DFT results

Crystal & Space group & System & Theory & Remark & Result \\
\hline
ZrTiN2 & R-3m & - & WC & - & density of states within about 0.2 eV of the Fermi level 0.388 states/eV per atom; mean Fermi velocity 6.859 10⁵ m/s \\
YV$_2$CoH$_6$ & Amm2, orthorhombic & constrained to the ScV$_2$CoH$_6$ lattice & r2SCAN+rVV10 & - & density of states within about 0.2 eV of the Fermi level 0.470 states/eV per atom \\
ZrN & P6$_3$/mmc, hexagonal & (0001) plane strained biaxially by +3%, remaining dimensions unchanged & r2SCAN & - & density of states within about 0.2 eV of the Fermi level 0.258 states/eV per atom; energy relative to the unstrained cell 40.88 meV/atom; mean in-plane stress, positive in tension 17.33 GPa \\
Mn$_6$FeNi & Pm$\bar{3}$, cubic & - & PBE & doubtful: the average over energy may be far from the value at the Fermi level itself, and can even change the other way & density of states within about 0.2 eV of the Fermi level 1.425 states/eV per atom \\
beta1-SiNi$_3$ & - & - & r2SCAN+rVV10 & doubtful & density of states within about 0.2 eV of the Fermi level 0.463 states/eV per atom \\
MoN & F-43m & - & LDA & - & density of states within about 0.2 eV of the Fermi level 0.989 states/eV per atom; mean Fermi velocity 4.069 10⁵ m/s \\
LaPd$_5$ & P6/mmm, hexagonal & - & r2SCAN & doubtful: the average over energy may be far from the value at the Fermi level itself, and can even change the other way & density of states within about 0.2 eV of the Fermi level 0.754 states/eV per atom \\
L12-ordered Cu$_3$Ag & - & (001) plane strained biaxially by +2%, remaining dimensions unchanged & rVV10 & - & density of states within about 0.2 eV of the Fermi level 0.288 states/eV per atom \\
ZnC$_6$ & P6/mmm, hexagonal & constrained to the AgC$_6$ lattice & GFN1-xTB (tight binding) & - & density of states within about 0.2 eV of the Fermi level 0.040 states/eV per atom \\
PtRh$_2$Al$_3$ & Cmmm, orthorhombic & - & PW91 & - & density of states within about 0.2 eV of the Fermi level 0.264 states/eV per atom \\
PtMgSe2 & C2/m & - & PBE & doubtful & density of states within about 0.2 eV of the Fermi level 0.055 states/eV per atom \\
cubic BaNbO$_3$ & - & - & PBEsol & - & density of states within about 0.2 eV of the Fermi level 0.245 states/eV per atom \\